First-principles data

| Crystal | Symmetry | Theory | Mean atomic volume [A^3/atom] |
|---|---|---|---|
| InAl2P3 | Cmc2_1 | r2SCAN+rVV10 | 21.9 |